| crystal | symmetry | method | result |
|---|---|---|---|
| In3Sc7 | Immm | DFT-r2SCAN | magnetic polarization J 0.19 T; spin polarization at E_F 69 % |
| V2ScSr3O9 | P-3m1 | r2SCAN+U | magnetic polarization J 0.065 T; spin polarization at E_F 100 % |
| SnCeBa2O6 | Fm-3m | DFT-r2SCAN | E_form -2.97 eV per atom |
| Co3YSi2 | Imma | DFT-r2SCAN | optical reflectivity R at 450 nm 43 %; optical reflectivity R at 550 nm 46 %; optical reflectivity R at 633 nm 53 %; optical reflectivity R at 650 nm 53 % |